Simulation summary

Task: estimate the DFT-r2SCAN result for the recoil ejection of O from the surface of rearranged form of α-cristobalite SiO2(101) with NH2 (kick along the outward normal to the O atom, which has 2 O-Si bonds to the surface and lies 2.29 Å below the highest atom, 1.63 nm² cell at 0 K).
Answer: mean length of its O-Si bonds to the surface (before the kick) 1.62 Å, atoms-in-molecules (AIM) charge on the kicked O before the impulse -1.62 e and average net atomic charge (Bader) per Si atom bonded to it before the recoil is applied 3.21 e